Within r2SCAN, the (111) surface plane of L12 CuNi$_3$ (terminated by CuNi3 over CuNi3) is found to have a direction-averaged surface stress (tensile positive) of 2.3 N/m.
Within r2SCAN with HSE06 band edges, Al$_2$Ca$_4$Si$_2$O$_{11}$ [C2, no. 5] is found to have a p-type Fermi-level pinning energy relative to the valence band maximum of 0.90 eV and an n-type doping limit below the CBM of 2.30 eV.
A vacant zinc site in spinel Ga$_2$ZnO$_4$ was studied in r2SCAN with HSE06 band edges, where its number of unpaired electrons (q = -1) equals 1 and its number of unpaired electrons (q = -2) equals 0.00.
Within r2SCAN+rVV10 with HSE06 band edges, fluorine incorporated on the sulfur sublattice in HfS$_3$ [P2$_1$/m, no. 11] (Wyckoff position 2e at (0.74, 0.25, 0.45)) (remark: further charges may be stable) is found to have a donor level (+1/0) above E$_v$ of 1.87 eV and a donor level (+1/0) below E$_c$ of 0.10 eV.
Within r2SCAN with HSE06 band edges, Zr on Y's site in YZn3N3 [P63/mmc] is found to have a donor level (+1/0) above E$_v$ of 1.84 eV and a donor level (+1/0) below E$_c$ of 0.01 eV.
Within r2SCAN+rVV10 with HSE06 band edges, a vacant platinum site in PtS$_2$ [R$\bar{3}$m, no. 166] is found to have a 300 K emission peak width (FWHM) for capture of a VBM hole by the -1 charge state of 0.25 eV.
Within DD-RSH-CAM, O vacancy in alpha-quartz-type GaAsO4 [P3121] (site 6c at 0.1 0.7 0.79) (remark: further charges may be stable) is found to have a transition level (+2/0) above E$_v$ of 4.38 eV and a transition level (+2/0) below E$_c$ of 3.57 eV.
Within r2SCAN, the (0001) surface of YAgSi [P-62m] (ending in Ag3Si2 over Y3Si and, on the other side, ending in Y3Si over Ag3Si2) is found to have an average surface energy of the two slab faces of 1.75 J m-2 and a mean tensile surface stress averaged over in-plane directions of 1.1 N/m.